Calculated properties

Crystal & Symmetry & Theory & Formation energy from the elements [eV per atom] \\
\hline
NaSbTe$_2$ & No. 166 & PET-OMAD-S (machine-learned potential) & -0.43 \\